According to LDA on r2SCAN+rVV10 geometries, a free-standing (100) film of 6 cation layers cut from rutile (P42/mnm) GeO2 (2×2 cell, with 3 H2O taken up on each face per 51 Å² cell) (remark: not checked against measurements) has a relative energy (bulk P42/mnm rutile plus free H2O at 0 K taken as zero) of -48.2 meV per cation.